formula; case; theory; result
gaseous BF3⁺; doublet, cation of: boron trifluoride; ωB97X-D3(BJ); "shortest B–F bond length (central atom to ligand) 1.253 Å; largest B–F separation between centre and ligand 1.366 Å; smallest angle between two B–F bonds at the same B atom 92 deg; maximum F-B-F angle 134 deg"
gaseous BF3(thf)⁺; doublet, in loosely held pieces, cation of: trifluoro(tetrahydrofuran)boron; ωB97X-D3(BJ); "minimum internuclear distance r_min(B–F) 1.301 Å; internuclear separation R(B–O) 3.797 Å"